{"compound": "amorphous Ga-Zn oxide (Ga:Zn = 5:1)", "system": "Ga atom (bonded to 5 O; 3.54 Å from the defect) at an O vacancy holding two H (charge 0; as two H on metals; the missing O was bonded to 3 Ga; nearest metals Ga at 1.7 Å, Ga at 1.9 Å, Ga at 2.1 Å, Zn at 2.9 Å and Ga at 3.0 Å)", "method": "DFT-r2SCAN", "remark": "not checked against measurements; a learned potential made the glass; with the core hole its sign may differ", "initial-state Ga 1s binding-energy shift (relative to its element's mean in the defect-free film) [eV]": -0.03, "initial-state Ga 1s binding-energy shift (relative to the same atom without the defect) [eV]": 0.03}
{"compound": "bilayer of GaSe-type GaInSe2 (Se-In-Ga-Se from the bottom) on SnSe2 in AbC BccB stacking", "system": "bottom-up stacking notation, uppercase anions, strained into a commensurate 1×1 cell", "method": "optB86b-vdW", "remark": "not checked against measurements; sensitive to the choice of valence shells", "energy relative to AbC AbbA stacking [meV per unit cell]": 7.52, "interlayer spacing between the facing atomic planes [Å]": 3.071}